First-principles data

CaMgCuS3 (P-62m) was studied in r²SCAN+D4 (remark: doubtful), where its N(E) within ~0.4 eV of EF equals 0.499 states/eV per atom.
Within r2SCAN meta-GGA, As_S (site 1 of 4) in orthorhombic LiMn2NaS4 (Pmm2) (25% As) (remark: not the ground state) is found to have a N(E) within ~0.4 eV of EF of 0.222 states/eV per atom, a spin polarization ratio near the Fermi energy of 82.14 %, a total spin moment per cell of 7.061 μ_B and a maximum site-projected spin moment of 3.823 μ_B.
Within r2SCAN meta-GGA, epsilon-Au3In is found to have a N(E) within ~0.4 eV of EF of 0.271 states/eV per atom.
Hf2Zr3N5 (C2/m) was studied in DFT (PBE), where its N(E) within ~0.4 eV of EF equals 0.326 states/eV per atom.
monoclinic S4VW (C2/m) was studied in PBE+D3(BJ), where its N(E) within ~0.4 eV of EF equals 0.445 states/eV per atom.
Within DFT-LDA, B_C in hexagonal C6Li (P6/mmm) (8.33% B) is found to have a N(E) within ~0.4 eV of EF of 0.114 states/eV per atom.
cubic Ge3V (Pm-3n) was studied in DFT (PBEsol), where its N(E) within ~0.4 eV of EF equals 0.643 states/eV per atom, its spin polarization ratio near the Fermi energy equals -19.86 % and its maximum site-projected spin moment equals 1.305 μ_B.
orthorhombic BaPt2Sb6Sr (Amm2) was studied in r2SCAN meta-GGA, where its N(E) within ~0.4 eV of EF equals 0.457 states/eV per atom.